Calculations on a neutral Pd-site vacancy (V_Pd) in CoPdGe4 in R-3m, no. 166 (supercell size: 24 atoms) with PBEsol (remark: doubtful: it relaxed to a cell whose proportions differ from the given one's by over 8%) yield an electronic DOS in a window of about ±0.4 eV centered on the Fermi energy of 0.433 states/eV per atom. Calculations on substitutional Cr on the Ta site (Cr_Ta) in Ta3Sn in Pm-3n, no. 223 (1 of 24 replaced) with MS-PBEl yield an electronic DOS in a window of about ±0.4 eV centered on the Fermi energy of 0.955 states/eV per atom. Calculations on substitutional As on the N site (As_N) in Zr6NO in R-3, no. 148 (1 of 4 replaced) with r2SCAN yield an electronic DOS in a window of about ±0.4 eV centered on the Fermi energy of 0.612 states/eV per atom. Calculations on substitutional Si on the C site (Si_C) (site 2 of 2) in TiMoC2 in R3m, no. 160 (7.14% Si doping) with r2SCAN+SOC yield an electronic DOS in a window of about ±0.4 eV centered on the Fermi energy of 0.127 states/eV per atom. Calculations on neutral antisite Rh on the Cu sublattice (Rh_Cu) (next to 6 Cu, 4 Pt and 2 Rh) in RhPt2Cu5 in I4/mmm, no. 139 (supercell size: 32 atoms) with PBEsol yield an electronic DOS in a window of about ±0.4 eV centered on the Fermi energy of 0.854 states/eV per atom. Calculations on substitutional Ag on the Pd site (Ag_Pd) (next to 8 Pd and 4 Ta) in TaPd7 in C2/m, no. 12 (1 of 28 replaced) with PBEsol yield an electronic DOS in a window of about ±0.4 eV centered on the Fermi energy of 0.562 states/eV per atom. Calculations on NbRuSi in P-62m, no. 189 with PBEsol yield an electronic DOS in a window of about ±0.4 eV centered on the Fermi energy of 0.687 states/eV per atom. With r2SCAN, we obtain for Ti substituting for Hf in HfCoAl2 in P4/mmm (1 in 8) an electronic DOS in a window of about ±0.4 eV centered on the Fermi energy of 0.494 states/eV per atom, a spin polarisation of the electronic states near the Fermi level of -13.11 % and a maximum spin magnetic moment on a single atom of 0.860 Bohr magnetons.